First-principles data

Formula & System & Functional & Remark & Result \\
\hline
SiH$_{3}$Cl* dissociating to SiH$_{2}$Cl* + H* on Ni/Si-terminated NiSi(111) at 1.9 acac/nm² & 1.54 nm² cell, acac: acetylacetonate & harmonic transition-state theory on RPBE//rev-vdW-DF2 & getting through the layer probably has a higher barrier & log10 of the reverse rate constant in s⁻¹ at 300 °C, per site at unit coverages 4.1; log₁₀ of the reaction probability per gas-surface collision at 300 °C, without blocking by the layer -7.6 \\
surface reaction Al(CH$_{3}$)$_{3}$Cl(ads) + Rh(CO)$_{2}$(ads) → Al(CH$_{3}$)$_{2}$Cl(ads) + Rh(CH$_{3}$)(CO)$_{2}$(ads) on Rh(100) & - & harmonic transition-state theory on rev-vdW-DF2 & this method missed its lab check on barriers; the path may rise further; only an estimate, as no saddle converged; further bonds break past the saddle & log10 of the reverse rate constant in s⁻¹ at 300 °C, per site at unit coverages -0.1 \\
*AlH(CH$_{3}$)$_{2}$Cl → *AlH(CH$_{3}$)Cl + *CH$_{3}$ on the Al-terminated (100) facet of NiAl & - & harmonic transition-state theory on optB88-vdW//rev-vdW-DF2 & the same calculation in rev-vdW-DF2 missed its lab check on barriers; the path may not begin at the reactant's pose; no saddle, as the path falls straight to the products & log10 of the reverse rate constant in s⁻¹ at 300 °C, per site at unit coverages 7.0 \\
*SiF$_{3}$CH$_{3}$ → *CH$_{3}$ + *SiF$_{3}$ on the Si-terminated (110) facet of Mo$_{5}$Si$_{3}$ & - & harmonic transition-state theory on RPBE//rev-vdW-DF2 & - & log10 of the reverse rate constant in s⁻¹ at 300 °C, per site at unit coverages -5.2; log10 of the probability of reaction per surface impingement from the gas at 300 °C -24.6 \\
the reaction Ru(acac)2* + O* → Ru(acac)* + CH3C(O)2CHC(CH3)O* on Ru(10-11) & acac: acetylacetonate & harmonic transition-state theory on r2SCAN+rVV10//rev-vdW-DF2 & the same calculation in rev-vdW-DF2 missed its lab check on barriers; close to its periodic image, so may depend on the cell's size; the path may rise further; a much lower path may exist; only an estimate, as no saddle converged & log10 of the reverse rate constant in s⁻¹ at 300 °C, per site at unit coverages -4.8 \\
the reaction SiFN(CH3)2* → SiN(CH3)2* + F* on Co/Si-terminated CoSi2(110) & - & harmonic transition-state theory on optB88-vdW//rev-vdW-DF2 & the same calculation in rev-vdW-DF2 missed its lab check on barriers & log10 of the reverse rate constant in s⁻¹ at 300 °C, per site at unit coverages 5.7 \\
the reaction CH3C* → CH3* + C* on Si/Ti-terminated Ti5Si3(0001) & - & harmonic transition-state theory on r2SCAN+rVV10//rev-vdW-DF2 & the same calculation in rev-vdW-DF2 missed its lab check on barriers; run without spin, with rev-vdW-DF2's change with spin added; the program warned about an electronic state; an adsorbed atom has sunk below the surface; the barrier may be far too high, as the top wasn't joined to the reactant; no saddle, as the path falls straight to the products & log10 of the reverse rate constant in s⁻¹ at 300 °C, per site at unit coverages -22.3 \\
the reaction Al(EtCp)Cl* → AlCl* + (EtCp)* on Al/Ru-terminated RuAl(110) & - & harmonic transition-state theory on rev-vdW-DF2 & this method missed its lab check on barriers & log10 of the reverse rate constant in s⁻¹ at 300 °C, per site at unit coverages 9.2 \\
reaction Al(CH3CH(CH2)CH3)3Cl* + Ni(tmeda)Cl* → Ni(CH3CH(CH2)CH3)(tmeda)Cl* + Al(CH3CH(CH2)CH3)2Cl* on Al-terminated Ni2Al3(10-11) & tmeda: tetramethylethylenediamine & harmonic transition-state theory on r2SCAN+rVV10//rev-vdW-DF2 & the same calculation in rev-vdW-DF2 missed its lab check on barriers; may include the slab's own magnetism; only an estimate, as no saddle converged; further bonds break past the saddle & log10 of the reverse rate constant in s⁻¹ at 300 °C, per site at unit coverages 10.2 \\
reaction IrCp(CO)2* → Ir(CO)2* + (Cp)* on Ir(100) & - & harmonic transition-state theory on RPBE//rev-vdW-DF2 & it probably has a faster way to split & log10 of the reverse rate constant in s⁻¹ at 300 °C, per site at unit coverages -0.8; log10 of the probability of reaction per surface impingement from the gas at 300 °C 0.0 \\
conversion of adsorbed WF$_{6}$ and adsorbed hydrogen into adsorbed WF$_{5}$ and adsorbed HF on W(110) & - & harmonic transition-state theory on optB88-vdW//rev-vdW-DF2 & the same calculation in rev-vdW-DF2 missed its lab check on barriers; only an estimate, as no saddle converged; further bonds break past the saddle & log10 of the reverse rate constant in s⁻¹ at 300 °C, per site at unit coverages 4.2 \\
the reaction H2* → 2 H* on Ru/Si-terminated CsCl-type RuSi(110) precovered with 14.4 Si per nm² & 0.97 nm² cell & harmonic transition-state theory on RPBE//rev-vdW-DF2 & the surface itself rearranges & log10 of the reverse rate constant in s⁻¹ at 300 °C, per site at unit coverages 1.2 \\
reaction Si2H6* → 2 SiH3* on Si-terminated IrSi(011) (axes b < a < c) precovered with 4.4 PF3 per nm² & supercell area of 1.57 nm² & harmonic transition-state theory on rev-vdW-DF2 & this method missed its lab check on clean surfaces' barriers; an adsorbed state may be short-lived; only an estimate, as no saddle converged; further bonds break past the saddle & log10 of the reverse rate constant in s⁻¹ at 300 °C, per site at unit coverages -5.4 \\
surface reaction HCOOH* → CHOH* + O* over Mo(110) in the presence of 2.3 adsorbed acac groups per nm² & 1.75 nm² cell, acac: acetylacetonate & harmonic transition-state theory on RPBE//rev-vdW-DF2 & the layer has a lower arrangement that the search missed & log10 of the reverse rate constant in s⁻¹ at 300 °C, per site at unit coverages -0.6 \\
Si$_{3}$H$_{8}$(ads) → SiH$_{3}$SiHSiH$_{3}$(ads) + H(ads) on Si-terminated tetragonal MoSi$_{2}$(112), C$_{6}$H$_{6}$-precovered at 1.8 nm⁻² & supercell area of 1.65 nm² & harmonic transition-state theory on rev-vdW-DF2 & this method missed its lab check on clean surfaces' barriers; an adsorbed state may be short-lived & log10 of the reverse rate constant in s⁻¹ at 300 °C, per site at unit coverages 0.4 \\
the reaction SiH3SiH2* → SiH3* + SiH2* on Si-terminated Mo3Si(110) precovered with 4.4 Cl per nm² & 1.35 nm² cell & harmonic transition-state theory on RPBE//rev-vdW-DF2 & - & log10 of the reverse rate constant in s⁻¹ at 300 °C, per site at unit coverages 6.0 \\